DFT results

1. orthorhombic SrSi<sub>6</sub>N<sub>8</sub> (space group No. 44), -1.5% uniaxial strain along [001]: r²SCAN mean electron mass 1.66 electron masses
2. orthorhombic Ti<sub>2</sub>N<sub>2</sub>O (space group No. 36), +1.5% uniaxial strain along [100]: PBEsol (remark: doubtful: the k-points may have missed a band edge, or a crossing of bands) mean electron mass 0.97 electron masses
3. Pb5STe4 (space group I4/mmm), +1% biaxial strain in the (001) plane: r²SCAN mean electron mass 0.23 electron masses
4. monoclinic Al<sub>2</sub>GaInP<sub>4</sub> (space group No. 6), -0.75% uniaxial strain along [010]: r²SCAN (remark: doubtful) mean electron mass 0.28 electron masses
5. tetragonal zirconium titanate (ZrTiO<sub>4</sub>) (space group No. 115): LDA (remark: doubtful) mean electron mass 0.92 electron masses
6. perovskite MgGeO3 (space group Pnma), +3% uniaxial strain along [001]: PBE mean electron mass 0.37 electron masses
7. trigonal LiPO<sub>2</sub> (space group No. 156): PBE+rVV10L mean electron mass 1.20 electron masses
8. ilmenite cadmium metastannate, +1.6% uniaxial strain along [0001]: LDA mean electron mass 0.15 electron masses
9. SnZnO2 (space group P4mm): PBE+D3 (remark: doubtful) mean electron mass 0.32 electron masses
10. tetragonal Ti<sub>2</sub>HfSr<sub>3</sub>O<sub>9</sub> (space group No. 123), +1% biaxial strain in the (100) plane: PBEsol mean electron mass 0.61 electron masses
11. trigonal Ga<sub>4</sub>TeSe<sub>3</sub> (space group No. 156), +1% uniaxial strain along [0001]: PBEsol mean electron mass 0.08 electron masses
12. trigonal Al<sub>3</sub>PAs<sub>2</sub> (space group No. 156), +1.5% shear strain between [11-20] and [0001]: LDA (remark: doubtful) mean electron mass 0.32 electron masses